Computed values

| Crystal | Symmetry | Functional | DOS near E$_F$ (about ±0.4 eV) [states/eV per atom] |
|---|---|---|---|
| LaRuGe | P4/nmm | r2SCAN meta-GGA | 0.674 |
| SiC2P4 | Pn-3m | DFT-LDA | 0.593 |
| Ga5AlN2Sb4 | P3m1 | LAK | 0.121 |
| AgPdSn | Amm2, No. 38 | r2SCAN+D3(BJ) | 0.299 |